We ran r2SCAN meta-GGA on the L12 Al3Sc(111) / about 5 Å of melt-quenched TaN / L12 Al3Sc(111) junction (mean of 3 small samples, listed from the bottom up, close-packed rows parallel, the two leads aligned) (remark: this method missed its lab check; a learned potential made the glass; the film has reacted with the leads) and found that its rigid work of separation at the weakest rigid cut is 2.64 J m⁻². When a neutral Mg atom on In's site in InP(001) 2×2 surface under H coverage (one H adsorbed on each dimer, 1.39 nm² slab cell) is calculated with r2SCAN+rVV10 (remark: a carrier lies partly on the slab's underside), the mean Mg–host bond length with Mg one atomic layer below the topmost layer is 2.59 Å, the mean length of the Mg atom's bonds to the host (in the fourth atomic layer) is 2.57 Å, the average Mg–host bond length for Mg in the sixth atomic layer is 2.52 Å, the mean length of the Mg atom's bonds to the host (in the eighth atomic layer) is 2.53 Å and the mean length of the Mg atom's bonds to the host (in the tenth atomic layer) is 2.52 Å. When an O atom (neighbours In at 2.15 Å (which has 6 O), In at 2.19 Å (6 O), In at 2.25 Å (6 O), In at 2.27 Å (6 O)) in amorphous In-Ga-Zn-O (In:Ga:Zn = 2:1:1) (quenched structure 3, no defects, broadening of 1 eV, energy axis shifted so the ZnO peak matches experiment) is calculated with r2SCAN with a full core hole (remark: not checked against measurements; a learned potential made the glass), the O K-edge XANES peak height (absolute cross section, peak 1 of 3) is 1.16 Mb, the O K-edge XANES peak height (absolute cross section, 2nd of 3 peaks) is 0.79 Mb and the O K-edge NEXAFS cross section at the 3rd of 3 maxima is 0.36 Mb. When the gas-phase dissociation CHCl=CHCl → CHCl + CHCl (parent molecule: (Z)-1,2-dichloroethylene) is calculated with B2GP-PLYP-D3(BJ)//ωB97X-D3(BJ) (remark: not checked against measurements; a ground state's spin is unsure), the 0 K bond dissociation energy is 6.70 eV. When Mn substituting for Al at the Σ5 (210)[001] symmetric tilt grain boundary in L12 Al3Sc (0.89 solute atoms per nm²) is calculated with PBEsol + Landauer transport (remark: the same calculation in r2SCAN missed its lab check on pure metals' clean boundaries; what a magnetic solute adds depends strongly on the functional; may not be converged), the segregation-induced change in GB specific resistance is 0.42 fΩ m², the areal resistance is 1.90 fΩ m², the mean reflection coefficient for electrons is 52.3 % and the Landauer conductance per unit cross-sectional area is 0.2758 ×10¹⁵ S/m². We ran r2SCAN meta-GGA on tetragonal (P42/nmc) HfO2 with Al on 12.5% of the cation sites and compensating vacancies on 3.12% of the O sites, with the dopants clustered on neighbouring sites (relaxed lattice, Hf28Al4O62 simulation cell) (remark: not checked against measurements; the tetragonal cell is distorted, and is tetragonal only on average) and found that its calculated bandgap (counting any defect levels) is 4.9 eV. We ran HSE06 (partly with r2SCAN force constants) + T-matrix and Boltzmann transport on an arsenic substitutional on aluminum in sapphire (Al2O3) (charge state -2, off-center As, phonon-carrier scattering neglected, directionally averaged) (remark: the same calculation in r2SCAN missed its lab check on dopants that give free carriers; the defect's scattering is probably a little low) and found that its n_defect for a 10% reduction in κ_L at room temperature is 1.5e+19 cm^-3 and its n_defect for a 50% reduction in κ_L at room temperature is 2.3e+20 cm^-3. We ran ωB97M-V/SMD//B3LYP-D4 on the third transition state in the aqueous cleavage of the Si-Ge bond of SiH2(GeH3)-GeH3 (a cluster model of SiGe) by HO2⁻ (keeping its O-O bond) (3 further explicit waters, etchant at 1 mol/L, associative path; at this point: H transfer) and found that its IAO net charge q(Si) of the central atom is 0.88 e and its net atomic charge of the leaving Ge from IAO population analysis is -0.09 e. When near-interfacial V_O defect containing 2 added H atoms, a-Al2O3 on a-InGa3Zn2O8 (2.6 Å from interface 1 on the amorphous InGa3Zn2O8 side) is calculated with HISS (remark: one site in one model; a metastable level in HSE06; the glass itself may hold the carrier; the passivant doesn't stay bonded at the defect; includes a wider rearrangement of the stack; an unsure charge correction; its depth differs with its charge; the same calculation in HSE06 missed its lab check), the (+4/+3) charge transition level above the VBM of amorphous InGa3Zn2O8 is 3.73 eV. We ran HSE06 + one-dimensional multiphonon theory on interstitial C in monoclinic HfO2 (P21/c) (net spin 0 μB at charge +4 and 1 μB at charge +3, in a metastable form at charge +4) (remark: one charge is never the lowest (negative U); the host also self-traps holes; the repulsion is overstated; such values missed their lab check badly, and real capture can be far faster) and found that its hole-capture cross section of the +3 charge state at room temperature, direct multiphonon process is 1.1e-21 cm², its hole-capture cross section of the +3 charge state at 150 K, direct multiphonon process is 7.4e-24 cm², its hole-capture cross section of the +3 charge state at 450 K, direct multiphonon process is 1.1e-20 cm², its nonradiative hole capture coefficient at room temperature, direct multiphonon emission, for a centre initially in charge state +3 is 7e-15 cm³/s and its E_a of the hole-capture cross-section σ_p(T) around 300 K (initial charge state q = +3) is 0.16 eV. When a Ga atom (bonded to 4 O at 1.81 to 1.86 Å) (the higher in coupling of 2 such) in a-InGaZnO4 at a low density of 5.24 g/cm³ (defect-free quenched configuration #8) is calculated with r2SCAN meta-GGA (remark: such values missed their lab check; a learned potential made the glass), the C_Q(⁷¹Ga) is 18.3 MHz and the EFG asymmetry parameter η is 0.41. When Cu_4 adsorbed on the (2×1) O/Mo(110) surface with 0.50 ML O in triply coordinated sites (lowest-energy structure found, unreacted with the surface) is calculated with RPBE (remark: the same calculation in r2SCAN+rVV10 missed its lab check; a larger cell may hold a lower, longer shape), the energy gain per atom on clustering of isolated adatoms (positive if clustering is favorable) is 0.17 eV, the detachment energy of one atom to an isolated adatom is 0.01 eV, the E_form per atom (vs. bulk metal) is 0.72 eV and the mean adsorption energy per atom relative to free atoms (positive = exothermic) is 2.31 eV. When the nickel interstitial in 4H-SiC (P63mc, #186) (4H polytype, charge +2, spin 1, about C3v symmetry, nucleus: Si with 4 C at 1.87 to 1.93 Å, 3.78 Å from the atom with the most spin, mean of 3 alike) is calculated with PBEsol on HSE06 geometries, the Voronoi spin population of the atom is 0.013 electrons. When the reaction C5H13O3Si* + H* → C5H14O3Si at a full inhibitor layer of trimethoxy(propyl)silane (bound by Si(nPr)(OMe)3 + H* → SiC5H13O2* + CH4O; 1.6 per nm²) on amorphous Ta2O5 with 4.7 OH per nm² (1.27 nm² cell) is calculated with transition-state theory on optB88-vdW//r2SCAN+rVV10 (remark: r2SCAN+rVV10 missed its lab check on layers' densities and losses; a higher saddle may lie on the way; one patch of a glass that a learned potential made; other bonds change too; the slab has a lower form), the activation energy of the forward reaction from the local Arrhenius slope at 250 °C is 1.37 eV, the log10 of the forward reaction rate constant in s⁻¹, T = 250 °C is -1.0 and the log10 of the back-reaction rate constant in s⁻¹ at 250 °C is 4.4. When gaseous ReOF3 (name: trifluorooxorhenium) is calculated with binary-encounter-Bethe (BEB) theory on Hartree-Fock orbitals with an ωB97M-V threshold (remark: not checked against measurements; Hartree-Fock's electronic state may differ from DFT's), the electron-impact ionization rate constant (Maxwellian EEDF, T_e = 2 eV) is 3.6e-17 m³/s, the electron-impact ionization rate constant (Maxwellian EEDF, T_e = 3 eV) is 4e-16 m³/s, the electron-impact ionization rate constant (Maxwellian EEDF, T_e = 5 eV) is 3.9e-15 m³/s and the electron-impact ionization rate constant (Maxwellian EEDF, T_e = 10 eV) is 3.1e-14 m³/s. We ran r2SCAN meta-GGA on F on O's site next to a vacancy of Zn in wurtzite ZnO (P63mc) (charge -1) and found that its mean Bader charge on 3 Zn atoms at 2.5 Å from the defect centre is 1.30 e, its mean Bader charge on 2 O atoms at 2.7 Å from the defect centre is -1.24 e, its Bader partial charge q on one oxygen atom lying 2.8 Å from the defect center is -1.25 e, its mean Bader charge on 3 Zn atoms at 3.4 Å from the defect centre is 1.27 e, its mean Bader charge on 2 O atoms at 3.7 Å from the defect centre is -1.28 e and its mean Bader charge on 2 Zn atoms at 3.9 Å from the defect centre is 1.28 e. When wurtzite Al0.67Sc0.33N with substitutional Zn on 18.8% of cations, charge-compensated by N vacancies on 6.25% of the N sublattice (zero pressure, one Al23Sc16Zn9N45 SQS, single-domain state) is calculated with DFT-LDA (remark: not checked against measurements), the piezoelectric tensor component e33 is 2.58 C/m², the piezoelectric tensor component e31 is -0.58 C/m², the piezoelectric tensor component e15 is -0.17 C/m² and the substrate-clamped piezoelectric coefficient (e31,f) is -2.64 C/m². When the gas-phase dissociation Ir(C5Me5)(C2H4)2⁺ → Ir(C2H4)2 + C5Me5⁺ is calculated with ωB97M-V//ωB97X-D3(BJ) (remark: not checked against measurements), the E_diss at 0 K is 4.27 eV. We ran DFT (PBEsol) on bcc Na (cell and coordinates from the r²SCAN meta-GGA) and found that its Fermi velocity averaged over the Fermi surface is 10.3 ×10⁵ m/s. We ran r2SCAN + Kubo-Greenwood on PBEsol geometries on Pd randomly substituted for Al in trigonal Pd2Al3 (P-3m1, #164) (6.0 defects per 100 lattice sites, i.e. 10% of the Al sublattice, static lattice, directionally averaged) (remark: not checked against measurements) and found that its residual (zero-temperature) resistivity is 43.9 μΩ cm and its ρ_res/c (c = defect concentration) is 7.3 μΩ cm per % of sites. When gaseous SiF4 is calculated with PBE0-D3(BJ), the central-atom-to-ligand Si-F distance is 1.561 Å, the IAO net atomic charge on the central silicon atom is 2.17 e and the q_Bader(Si), central atom is 3.35 e. When Ag on free-standing 1L h-BN with a single-ring hexavacancy (at its final position after adsorption) is calculated with r2SCAN+rVV10, the Bader charge on the Ag atom is 0.34 e, the Hirshfeld spin population of Ag, N↑ − N↓ is 0.30 μ_B, the net spin moment is 1 μ_B and the nearest-neighbor Ag–B distance is 2.17 Å. When CH3CC* → CH2CC* + H* on Ru/Si-terminated RuSi(110) with the CsCl structure is calculated with optB88-vdW//rev-vdW-DF2 (remark: not checked against measurements), the reaction energy with each species adsorbed separately is 0.47 eV. We ran r2SCAN meta-GGA on Zn-site-doped ZnO (P63mc, [La]/([La]+[Zn]) = 2.78%, N_La = 1.2×10²¹ cm⁻³) (neutral dopants arranged periodically, fixed undoped r2SCAN cell, without spin-orbit interaction) (remark: the same calculation in HSE06 missed its lab check) and found that its free-carrier optical mass for light polarised along c (rigid-band host, equal electron concentration) is 0.457 m0 and its basal-plane (⊥ c) electron conductivity mass of the pristine host under equivalent rigid-band n-type doping is 0.477 m0. We ran r2SCAN meta-GGA on orthorhombic WCoB (Pnma, #62) (at the r2SCAN equilibrium geometry, lattice constants ordered b < a < c) and found that its G/A (ballistic) across (111) is 0.219 ×10¹⁵ S/m². When a gallium substitutional on phosphorus in zinc-blende InP (F-43m, #216) (total magnetization (μB): 2 for q = 0, 1 for q = -1) is calculated with DD-r2SCAN (remark: the spin is unsure), the mass-weighted lattice relaxation ΔQ between the 0 and -1 charge states is 3.10 amu^½ Å and the maximum ionic displacement between the 0 and -1 charge states is 0.15 Å. We ran DD-r2SCAN on Be on C's site in C (Fd-3m) (in its lowest form at each charge) and found that its relaxation volume of the defect with charge -1, electron chemical potential at the VBM is 4.2 Å³, its Ω_rel for q = -1 with E_F at the conduction-band minimum is 3.3 Å³, its change in formation energy per unit tensile biaxial strain in the (001) plane for charge state -1 with the Fermi level at the valence band maximum is -217 meV/%, its rate of change of the formation energy with uniaxial-stress tensile strain along [110], q = -1, Fermi energy at the valence band edge, lowest value over orientations is -133 meV/% and its maximum strain derivative of the defect formation energy over orientations, uniaxial tension along [110], charge state -1, Fermi level at the VBM is -81 meV/%. When an In atom (with a share of the trapped electrons; neighbours O at 2.10, 2.11, 2.28 and 2.30 Å; nearest metal In at 2.80 Å; 2.7 Å from the defect) at interstitial H (charge -1; as a hydroxyl; nearest metals Ga at 2.4 Å, Ga at 2.6 Å, Zn at 2.6 Å, In at 2.7 Å and In at 2.8 Å) in amorphous In-Ga-Zn-O (In:Ga:Zn = 5:1:3) is calculated with LAK on r2SCAN geometries (remark: such values missed their lab check, which had only other elements; a learned potential made the glass; it may ionize in a larger cell; metals trap two of the electrons, and in HSE06 such forms are almost never as stable as charge +1; includes a lasting rearrangement of the glass), the ¹¹⁵In C_Q is 281 MHz and the EFG asymmetry parameter η is 0.27. We ran RPBE//rev-vdW-DF2 on the decomposition of CH3NH2* to CH3NH* and H* on the Sc/Si-terminated (010) surface of ScSi indexed with c < a < b (remark: the program warned about an electronic state) and found that its transition-state energy relative to the adsorbed reactant is 1.19 eV. When an In atom (neighbours O at 2.11, 2.12, 2.13 and 2.15 Å; nearest metal In at 3.32 Å; 2.16 Å from the defect) with the most spin in its sphere at an O vacancy (charge +1; the missing O was bonded to 4 In; nearest metals In at 2.2 Å, In at 2.3 Å, In at 2.4 Å and In at 2.7 Å) in amorphous In-Ga-Zn oxide (In:Ga:Zn = 10:1:1) is calculated with r2SCAN meta-GGA (remark: not checked against measurements; a learned potential made the glass; it may ionize in a larger cell; this method's Ga and In couplings were 30 to 70% too small in two measured radicals; the isotropic part lacks core polarization; this form is never the stable one in HSE06), the ¹¹⁵In hyperfine tensor average (A_xx + A_yy + A_zz)/3 is 1933 MHz, the ¹¹⁵In hyperfine coupling tensor principal component (smallest in magnitude) is 1887 MHz, the ¹¹⁵In hyperfine coupling tensor principal component (intermediate in magnitude) is 1889 MHz and the ¹¹⁵In HFCC (largest-magnitude principal component) is 2024 MHz. We ran a collision-limit estimate on r2SCAN-D4//PBE0-D3(BJ) on the gas-phase reaction GeBr4 → GeBr3 + Br (remark: not checked against measurements) and found that its log10 of an upper bound on the high-pressure rate constant in s⁻¹ at 200 °C is -13.9, its log10 of an upper bound on the high-pressure rate constant in s⁻¹ at 300 °C is -8.4 and its log10 of an upper bound on the high-pressure rate constant in s⁻¹ at 400 °C is -4.5. When wurtzite Ga0.75Sc0.25N containing 2.08 at.% yttrium relative to total cations (0 GPa, one Ga35Sc12YN48 quasirandom supercell, spatially uniform +P to −P switching through P6_3/mmc) is calculated with r2SCAN meta-GGA (remark: the same calculation in r2SCAN+rVV10 missed its lab check; real films switch at far lower fields), the E_c (intrinsic, max. path slope, forward) is 25.9 MV/cm and the ideal coercive field from the steepest point of the switching energy profile, backward is 25.7 MV/cm.